Calculated properties

According to B2GP-PLYP-D3(BJ)//ωB97X-D3(BJ), the gas-phase dissociative electron attachment e⁻ + InMe2(Me-amd) → InMe(Me-amd) + CH3⁻ (Me-amd: N,N'-dimethylacetamidinato) (remark: not checked against measurements) has a thermochemical threshold energy at 0 K of 2.78 eV.
At the r2SCAN+rVV10//rev-vdW-DF2 level, the reaction SiHF* → SiF* + H* on Si-terminated hexagonal MoSi2(10-11) (remark: the same calculation in rev-vdW-DF2 missed its lab check; an earlier saddle may be higher; no saddle was found on the path) shows an energy of the proposed path's top above the adsorbed reactant of 0.06 eV.
At the ωB97M(2)//PBE0-D3(BJ) level, the gas-phase reaction Se(OtBu)2 → Se(OH)(OtBu) + Me2C=CH2 (remark: not checked against measurements) shows an activation enthalpy at 298 K (one step) of 224.2 kJ/mol.
According to rev-vdW-DF2//r2SCAN+rVV10, the reaction O-H* + SiH(NMe2)3 → O-Si(NMe2)3* + H2 (first ligand exchange) on amorphous SiO2 with a surface OH density of 4.1 nm⁻² (computational cell spanning 1.45 nm^2) (remark: r2SCAN+rVV10 missed its lab check on barriers; includes a rearrangement after desorption; one patch of a glass that a learned potential made) has an overall barrier (largest rise from any state to a later one, desorption included) of 1.69 eV.
At the r2SCAN level, an As dangling bond (backed by one As, one Ga and one In) with added F near the interface of Al2O3 on As-terminated In0.5Ga0.5As(001) (in In0.5Ga0.5As, 1.3 Å from the lower As-terminated In0.5Ga0.5As(001)/Al2O3 interface (no. 2)) (remark: one site in one model; a lower structure may be missing; the passivant doesn't stay bonded at the defect; the defect moves or rebonds away from this site; the same calculation in HSE06 missed its lab check) shows a transition level above valence band of In0.5Ga0.5As (-1/-2) of 0.05 eV.
At the r2SCAN+rVV10 level, the reaction Si-N + H2 → Si-H + H-N of one molecule with one Si-N bond in amorphous phase of Si2N2O (attack on the Si of an SiN4 unit at one 1.77 Å bond chosen for a low saddle point, leaving N shared by 3 Si at 120° and 132° to that bond) (remark: this method missed its lab check on reaction energies; a learned potential made the glass) shows a free energy of reaction (each gas at 1 bar, 25 °C) of 0.99 eV, a free energy of reaction (each gas at 1 bar, 400 °C) of 1.49 eV and a free energy of reaction (each gas at 1 bar, 900 °C) of 2.18 eV.
At the HSE06 ΔSCF on r2SCAN geometries level, an O atom (neighbours Zn at 1.89 Å (which has 4 O), Zn at 2.01 Å (4 O), In at 2.07 Å (5 O)) in amorphous InGaZnO4 of low density (4.75 g/cm³) (defect-free, quenched sample 7) (remark: not checked against measurements; a learned potential made the glass) shows a core-level O 1s binding-energy shift (relative to its element's mean in the defect-free film) of -0.62 eV.
At the r2SCAN level, an In atom (neighbours O at 2.10, 2.11, 2.12, 2.16 and 2.21 Å; nearest metal Zn at 2.92 Å; 2.45 Å from the defect) at an O vacancy (charge +1; the missing O was bonded to 1 In, 2 Ga and 1 Zn; nearest metals Ga at 1.8 Å, Zn at 2.3 Å, Ga at 2.4 Å, In at 2.5 Å and Ga at 3.6 Å) in amorphous mixed oxide of indium, gallium and zinc in the atomic proportions 1:2:1 (remark: not checked against measurements; a learned potential made the glass; this method's Ga and In couplings were 30 to 70% too small in two measured radicals; the isotropic part lacks core polarization; this form is never the stable one in HSE06) shows an isotropic ¹¹⁵In hyperfine coupling of 89.0 MHz, a principal ¹¹⁵In hyperfine value (smallest in size) of 83.0 MHz, a principal ¹¹⁵In hyperfine value (middle in size) of 83.0 MHz and a principal ¹¹⁵In hyperfine value (largest in size) of 100 MHz.